asymmetric Σ3 (11-1)/(-1-15) [1-10] tilt boundary in diamond-cubic germanium by r2SCAN (remark: may depend on the cell's size) -> shortest distance between two germanium atoms 2.41 angstrom